Computed values

r²SCAN run on Al2Co [#227] finished: shear modulus = 85 GPa, Young's modulus = 212 GPa
r2SCAN+rVV10 run on HgCu2SiTe3S [#8], (010)-oriented surface finished: surface energy = 0.57 J/m2
PET-MAD, on structures that it relaxed and DFT didn't run on PdBaGe [#198], (111)-oriented surface (remark: on the first side of (111), next to Ba and Pd) finished: energy of H2's fragments side by side by a learned potential, which relaxed the structures = -1.20 eV
r²SCAN run on Cr2B3 [Cmcm], no spin finished: density = 5.87 g/cm³, cohesive energy = 5.44 eV/atom, states at Fermi level = 0.60 per eV per atom; vs experimental value: Cr2B3 (orthorhombic, Cmcm): density = 5.6 g/cm³
r²SCAN run on Cu7Ni3 [#166] finished: energy of formation = 0.01 eV/atom
r²SCAN run on Pt2MnTa [#139], point defect Va_Mn^0, manganese-rich environment finished: defect formation energy = 1.52 eV
r²SCAN run on HgKSb [#194], (11-24)-oriented surface finished: surface energy = 0.30 J/m2
HSE run on GaZnPS [#160] finished: calculated least direct gap = 2.85 eV, calculated band gap with spin-orbit coupling = 2.75 eV
r2SCAN+rVV10 run on BeZnSi2N4 [#82] finished: calculated band gap = 4.00 eV
r²SCAN run on Bi3Ba [#12] finished: shear modulus = 15 GPa, Young's modulus = 39 GPa
r²SCAN run on AlMo2TiC2 [#194] finished: surface energy of the lowest termination of the easiest face at the C-rich limit = 2.01 J/m², work function of the lowest termination of the easiest face at the C-rich limit = 4.10 eV
the study of doping limits (r2SCAN+rVV10, against HSE06's band edges) run on PbBi2Se4 [R-3m] finished: n-type doping limit below the conduction-band bottom = 0.02 eV, p-type doping limit above the valence-band top = 0.24 eV
r2SCAN+U, at the ground state's structure run on LuCaNaF6 [#44] finished: estimated depth of Ce³⁺'s 5d level below the conduction band = 1.57 eV
r²SCAN run on Zn6Ni6Sc [#71] finished: volume = 12.8 Å³/atom
r2SCAN+rVV10 run on Pb2K2Te3 [#199] finished: mean surface energy of the equilibrium shape = 0.31 J/m², flatness of the equilibrium shape = 1, elongation of the equilibrium shape = 1, sphericity of the equilibrium shape = 0.959, formation energy of a 5 nm particle = -0.699 eV per atom
r²SCAN run on NiY3 [#62], (010)-oriented surface finished: work function = 2.92 eV